orthorhombic V2ReMoS8 (Pmm2), neutral point defect Mo_V (site 1 of 2), 24-atom cell by HSE → density of states within about 0.4 eV of the Fermi level 0.153 states/eV per atom
trigonal RuRh2 (P-3m1), neutral point defect H_i, 27-atom cell by GGA-PBEsol → density of states within about 0.4 eV of the Fermi level 1.059 states/eV per atom
trigonal Hf2TiSe3Te3 (P3m1) by DFT-LDA (remark: doubtful) → density of states within about 0.4 eV of the Fermi level 0.299 states/eV per atom
rhombohedral Y3Ni8Ag (R3m), point defect Sc_Y (next to 12 Ni and 4 Y), 1 in 9 by r²SCAN → density of states within about 0.4 eV of the Fermi level 0.806 states/eV per atom
orthorhombic VMo2TaS8 (Pmm2), neutral point defect v_Mo (site 2 of 2), 24-atom cell by GGA-PBEsol (remark: doubtful: the cell, or its vacuum, may be too small for this result) → density of states within about 0.4 eV of the Fermi level 0.398 states/eV per atom
Fe3C (Pnma) by MVS → density of states within about 0.4 eV of the Fermi level 0.594 states/eV per atom, spin polarisation near the Fermi level -46.47 %, largest spin moment on one atom 2.396 μB
orthorhombic Ti3Fe4P4 (Immm) by r²SCAN → density of states within about 0.4 eV of the Fermi level 0.661 states/eV per atom
orthorhombic WMo2Ru5 (Fmm2) by rev-vdW-DF2 → density of states within about 0.4 eV of the Fermi level 0.849 states/eV per atom
trigonal LiBa3Ta2O9 (P-3m1), neutral point defect V_Ba (site 1 of 2), 30-atom cell by rMS-RPBEl → density of states within about 0.4 eV of the Fermi level 0.774 states/eV per atom
hexagonal Zr2VFe3 (P63/mmc), point defect Sn_V, 1 in 6 by r²SCAN (remark: doubtful) → density of states within about 0.4 eV of the Fermi level 0.770 states/eV per atom, spin polarisation near the Fermi level 9.47 %, net spin moment of the cell 24.2 μB, largest spin moment on one atom 2.477 μB
triclinic Hf2Ta3Mo3C8 (P1), neutral point defect V_Mo (site 2 of 3), 32-atom cell by GGA-PBEsol → density of states within about 0.4 eV of the Fermi level 0.304 states/eV per atom
orthorhombic Pd5Ag3 (Fmmm) by TASK → density of states within about 0.4 eV of the Fermi level 0.723 states/eV per atom
trigonal V10Ge7 (P-31m), point defect Sb_Ge (12-fold site), 1 in 14 by r2SCAN+SOC → density of states within about 0.4 eV of the Fermi level 0.755 states/eV per atom
tetragonal InGaS2 (I4/mcm), point defect Cd_Ga, 1 in 8 by r2SCAN+D4 → density of states within about 0.4 eV of the Fermi level 0.187 states/eV per atom
orthorhombic La2Cu8AlIn (Immm) by r²SCAN → density of states within about 0.4 eV of the Fermi level 0.502 states/eV per atom, energy of mixing from LaCu4In and LaCu4Al in the Cmmm structure 4.161 meV/atom
monoclinic Hf3NbAl8 (Cm) by r2SCAN+SOC → density of states within about 0.4 eV of the Fermi level 0.386 states/eV per atom
MoAl4 (Cm), Pt substituting for Mo (10-fold site), 1 in 6 by r²SCAN → density of states within about 0.4 eV of the Fermi level 0.272 states/eV per atom
Na2NiH4 (I4/mmm), neutral Na vacancy, 35-atom cell by mBEEF → density of states within about 0.4 eV of the Fermi level 0.138 states/eV per atom
rhombohedral RuIrNi2Al4 (R-3m), point defect In_Ir, 1 in 4 by GGA-PBEsol → density of states within about 0.4 eV of the Fermi level 0.470 states/eV per atom
Ti2V13W12 (Cm), far pair by optB86b-vdW → density of states within about 0.4 eV of the Fermi level 1.094 states/eV per atom
tetragonal SrGaSi (I41md) by AM05 → density of states within about 0.4 eV of the Fermi level 0.432 states/eV per atom
monoclinic W3MoC2 (P2/m), neutral point defect V_W (site 1 of 3), 36-atom cell by mBEEF → density of states within about 0.4 eV of the Fermi level 0.483 states/eV per atom
hexagonal YCu4Ga6 (P-6m2), point defect Si_Ga (12-fold site), 5.56% Si by r²SCAN → density of states within about 0.4 eV of the Fermi level 0.298 states/eV per atom
FePt5 (C2/m), Ni substituting for Pt (site 2 of 3), 1 in 40 by r²SCAN (remark: doubtful) → density of states within about 0.4 eV of the Fermi level 0.864 states/eV per atom, spin polarisation near the Fermi level -2.83 %, net spin moment of the cell 1.516 μB, largest spin moment on one atom 3.504 μB
L12 AuCu3 (Pm-3m), point defect Be_Cu, 1 in 24 by HSE (remark: doubtful) → density of states within about 0.4 eV of the Fermi level 0.239 states/eV per atom
orthorhombic CuSe (Cmcm), point defect Br_Se (4-fold site), 1 in 18 by DFT-LDA → density of states within about 0.4 eV of the Fermi level 0.420 states/eV per atom
monoclinic HfPd5Cu2 (C2/m), neutral point defect V_Pd (next to 4 Hf and 8 Pd), 32-atom cell by HSE03 → density of states within about 0.4 eV of the Fermi level 0.244 states/eV per atom
tetragonal FeIr4Al3 (P4/mmm), neutral point defect Fe_Al (site 3 of 3), 32-atom cell by HSE12s → density of states within about 0.4 eV of the Fermi level 0.200 states/eV per atom, spin polarisation near the Fermi level 41.95 %, net spin moment of the cell 25 μB, largest spin moment on one atom 3.883 μB
triclinic Sc6SbAs3S2 (P-1), neutral point defect As_Sc (next to 3 As and 3 S), 36-atom cell by GGA-PBEsol → density of states within about 0.4 eV of the Fermi level 0.328 states/eV per atom
GeSb3Se6 (P1) by HSEsol → density of states within about 0.4 eV of the Fermi level 0.257 states/eV per atom
SrPt2GaGe (P4/nmm), neutral Ga interstitial, 30-atom cell by r²SCAN → density of states within about 0.4 eV of the Fermi level 0.428 states/eV per atom
orthorhombic HfZr5In6 (Immm) by r²SCAN → density of states within about 0.4 eV of the Fermi level 0.599 states/eV per atom